Task: estimate the revTPSS result for MgHg2Te3 in Cc.
Answer: electron band mass 0.05 mₑ

Task: estimate the PBEsol result for Cs3RhF6 in Fm-3m.
Answer: calculated electronic band gap 2.07 eV

Q: What does HSE06+D3 give for CAtN in No. 160?
A: The calculated electronic band gap is 5.10 eV.

Q: What does HSE06+D3 give for TiSn₃SSe₇ in No. 156?
A: The cell volume per atom is 25.2 A^3/atom.

Task: estimate the PET-OMat-S (machine-learned potential) result for VRuGa in P63/mmc (on the lattice of VNiGa).
Answer: K_0 290 GPa

Task: estimate the r²SCAN result for V₄Nb in No. 166.
Answer: DOS within ~0.2 eV of E_F 1.628 states/eV per atom

In the lab, unstrained Ba2Si3O8 (P21/c) shows a refractive index of 1.62 (at 589 nm, least principal value).
Task: estimate the PBEsol result for Ba2Si3O8 in P21 (-0.75% biaxial strain in the (001) plane).
Answer: lowest q = 0 optical phonon frequency ν_opt (minus sign if imaginary) 52.77 cm⁻¹, ⟨ε_∞⟩ 2.890 and long-wavelength refractive index n_∞ averaged over polarisation directions 1.700

Task: estimate the SOGGA11 result for Cu₄AgAl₅ in No. 123 (with the lattice vectors of Cu₄NiAl₅).
Answer: DOS within ~0.2 eV of E_F 0.345 states/eV per atom